When GaB$_{4}$P$_{5}$ (space group R3m, No. 160) ((0001) plane strained biaxially by -1%) is calculated with DFT-r2SCAN, the lattice strain perpendicular to the (0001) planes is 0.324 %.
We ran DFT-r2SCAN on Ba3Mn2FeO9 (space group P3m1) (+0.75% biaxial strain in the (0001) plane) and found that its lattice strain perpendicular to the (0001) planes is -0.183 %.
When AuTa$_{4}$C$_{2}$As (space group P-6m2, No. 187) ((0001) plane strained biaxially by +0.8%) is calculated with DFT-r2SCAN, the lattice strain perpendicular to the (0001) planes is -0.650 %.
We ran r²SCAN+D3(BJ) on TaZrHfSe$_{6}$ (space group P3m1, No. 156) ((0001) plane strained biaxially by +1%) and found that its lattice strain perpendicular to the (0001) planes is -0.447 %.
When Rh2CoPtAl4 (space group R-3m) (-1% biaxial strain in the (0001) plane) is calculated with DFT-PBEsol, the lattice strain perpendicular to the (0001) planes is 0.734 %.
When Pt$_{3}$NiO$_{8}$ (space group P-3m1, No. 164) ((0001) plane strained biaxially by +2.25%) is calculated with r²SCAN+rVV10, the lattice strain perpendicular to the (0001) planes is -2.898 %.
When Sn$_{5}$SiGe$_{6}$ (space group P3m1, No. 156) ((0001) plane strained biaxially by -2%) is calculated with DFT-r2SCAN, the lattice strain perpendicular to the (0001) planes is 0.899 %.
We ran DFT-r2SCAN on NiGe4 (space group P3121) (-1% biaxial strain in the (0001) plane) and found that its lattice strain perpendicular to the (0001) planes is 0.861 %.
When GaCoNi$_{2}$O$_{6}$ (space group R3, No. 146) ((0001) plane strained biaxially by +1%) is calculated with DFT-r2SCAN, the lattice strain perpendicular to the (0001) planes is -0.910 %.
We ran DFT-r2SCAN on MoAu5 (space group P-62m) (-1% biaxial strain in the (0001) plane) and found that its lattice strain perpendicular to the (0001) planes is 0.988 %.
We ran DFT-r2SCAN on ScZnGaO4 (space group R3m) (-1.2% biaxial strain in the (0001) plane) and found that its lattice strain perpendicular to the (0001) planes is 1.061 %.
When Al$_{3}$Ga$_{4}$P$_{3}$Sb$_{4}$ (space group R3m, No. 160) ((0001) plane strained biaxially by -1.6%) is calculated with DFT-r2SCAN, the lattice strain perpendicular to the (0001) planes is 0.754 %.
We ran DFT-r2SCAN on Cu$_{3}$AgCo (space group R3m, No. 160) ((0001) plane strained biaxially by -2%) and found that its lattice strain perpendicular to the (0001) planes is 1.393 %.
When Ir$_{3}$PuB$_{2}$ (space group P6/mmm, No. 191) ((0001) plane strained biaxially by +0.8%) is calculated with DFT-PBEsol, the lattice strain perpendicular to the (0001) planes is -0.630 %.
We ran r²SCAN+D3(BJ) on Pt$_{2}$SnSSe$_{5}$ (space group P3m1, No. 156) ((0001) plane strained biaxially by +1%) and found that its lattice strain perpendicular to the (0001) planes is -1.764 %.
We ran DFT-r2SCAN on InCuHf (space group P-62m, No. 189) ((0001) plane strained biaxially by +1%) and found that its lattice strain perpendicular to the (0001) planes is -1.196 %.
We ran DFT-r2SCAN on AlHf$_{4}$C$_{2}$Se (space group P-6m2, No. 187) ((0001) plane strained biaxially by +1.5%) and found that its lattice strain perpendicular to the (0001) planes is -0.839 %.
When Sn$_{5}$Ge$_{10}$Pb (space group P3m1, No. 156) ((0001) plane strained biaxially by +1%) is calculated with DFT-r2SCAN, the lattice strain perpendicular to the (0001) planes is -0.452 %.
We ran r²SCAN+D3(BJ) on Pt$_{4}$NbSe$_{8}$Te$_{2}$ (space group P3m1, No. 156) ((0001) plane strained biaxially by +1.6%) and found that its lattice strain perpendicular to the (0001) planes is -3.019 %.
We ran DFT-HSE06 on SrAsH (space group R3m) (+0.75% biaxial strain in the (0001) plane) and found that its lattice strain perpendicular to the (0001) planes is -0.563 %.
When CeAg2N2 (space group No. 164) ((0001) biaxial strain, ε = -2.4%) is calculated with DFT-r2SCAN, the lattice strain perpendicular to the (0001) planes is 3.677 %.
When CeRhIn (space group P-62m) (-1.5% biaxial strain in the (0001) plane) is calculated with DFT-r2SCAN, the lattice strain perpendicular to the (0001) planes is 2.223 %.
We ran DFT-r2SCAN on ordered Hg$_{0.5}$Cd$_{0.5}$S$_{0.5}$Te$_{0.5}$ (space group R3m, No. 160) ((0001) plane strained biaxially by -2%) and found that its lattice strain perpendicular to the (0001) planes is 1.722 %.
We ran DFT-r2SCAN on V$_{2}$Ta$_{2}$NiCo$_{6}$ (space group P3m1, No. 156) ((0001) plane strained biaxially by -4.5%) and found that its lattice strain perpendicular to the (0001) planes is 4.064 %.
We ran DFT-PBEsol on GaCoU (space group P-62m, No. 189) ((0001) plane strained biaxially by +2.4%) and found that its lattice strain perpendicular to the (0001) planes is -2.309 %.
We ran DFT-PBEsol on Ca$_{6}$Eu (space group R-3, No. 148) ((0001) plane strained biaxially by +2.4%) and found that its lattice strain perpendicular to the (0001) planes is -0.422 %.
When UCo3 (space group R-3m) (+4.5% biaxial strain in the (0001) plane) is calculated with DFT-PBEsol, the lattice strain perpendicular to the (0001) planes is -3.321 %.
We ran DFT-HSE06 on CSi5 (space group R32) (-1% biaxial strain in the (0001) plane) and found that its lattice strain perpendicular to the (0001) planes is 0.219 %.
When MoTa$_{2}$S$_{4}$Se$_{2}$ (space group P-6m2, No. 187) ((0001) plane strained biaxially by +3%) is calculated with r²SCAN+rVV10, the lattice strain perpendicular to the (0001) planes is -0.897 %.
When AgInTe2 (space group P3m1) (+1.6% biaxial strain in the (0001) plane) is calculated with DFT-PBEsol, the lattice strain perpendicular to the (0001) planes is -1.236 %.
We ran DFT-r2SCAN on YGeTaO$_{6}$ (space group P312, No. 149) ((0001) plane strained biaxially by -2%) and found that its lattice strain perpendicular to the (0001) planes is 2.229 %.
We ran DFT-r2SCAN on InCuSe$_{2}$ (space group R-3m, No. 166) ((0001) plane strained biaxially by -1.5%) and found that its lattice strain perpendicular to the (0001) planes is 1.301 %.